Calculated properties

Task: estimate the r²SCAN+rVV10 result for a surface Al atom (bonded to 3 N, and to O of the adsorbate; 1.7 Å below the adsorbate-free surface's top heavy atom) beside intact adsorbed MeOH on AlN(0001) with 75% F coverage relative to the top-layer Al sites (adsorbed at an areal density of 1.00/nm²) (remark: the slab has an unscreened polarization field; a bond of the surface opens).
Answer: shortest Al-N bond distance 1.89 Å, d_max(Al–N) 1.90 Å and bond length between surface Al and adsorbate O 1.84 Å